Computed values

Mg2Cd2STe3 (#8), (0 1 0) slab, 4.4 Å film by r2SCAN => specific surface energy 0.30 J m-2
SrSnS3 (#148), (11-20) slab, 10.2 Å film by PBEsol => specific surface energy 0.39 J m-2
NbW2 (P-3m1), (0001) surface, 11.0 Å film by HSE06 (remark: doubtful: it includes the strain energy of another functional's geometry) => specific surface energy 3.37 J m-2
Pt3Pd2Zn4 (#164), (10-11) slab, 10.1 Å film by BLYP (remark: doubtful: it includes the strain energy of another functional's geometry) => specific surface energy 1.07 J m-2
IrAg2Zn8 (Immm), (010) surface, 10.1 Å film by OFR2 (remark: doubtful: it includes the strain energy of another functional's geometry) => specific surface energy 1.09 J m-2
Sc4Pd2AgIn (#166), (10-10) slab, 4.1 Å film by r2SCAN+rVV10 (remark: doubtful: it includes the strain energy of another functional's geometry) => specific surface energy 1.51 J m-2
Hf3CoGe2 (#62), (0 0 1) slab, 5.1 Å film by PBEsol => specific surface energy 1.90 J m-2
LaRh2SbAs (#129), (1 0 0) slab, 4.4 Å film by r2SCAN => specific surface energy 0.96 J m-2